PdHgAl (P4mm); r2SCAN; magnetization M: 0.00 μB/atom